* scandium aluminum nitride Sc$_2$AlN (space group C2/c): r2SCAN formation energy per atom -1.2 eV/atom
* boron monoselenide (BSe) (space group Cmc2$_1$): r2SCAN+D4 formation energy per atom -0.2 eV/atom
* KB2C4N (space group P-1): r2SCAN+rVV10 formation energy per atom -0.4 eV/atom
* lithium cobalt nitride Li$_5$CoN$_3$ (space group Pmmn): r2SCAN formation energy per atom -0.4 eV/atom
* NaSr4CuNi4Ga2Te4O24 (space group P-1): r2SCAN+U formation energy per atom -1.8 eV/atom
* calcium platinum oxide Ca$_2$Pt$_2$O$_7$ (space group Fd$\bar{3}$m): r2SCAN formation energy per atom -1.6 eV/atom
* gadolinium tantalum tin carbide Gd$_2$TaSnC$_2$ (space group P6$_3$/mmc): r2SCAN formation energy per atom -0.6 eV/atom
* scandium hafnium nitride Sc$_3$Hf$_2$N$_5$ (space group C2/m): r2SCAN formation energy per atom -2.1 eV/atom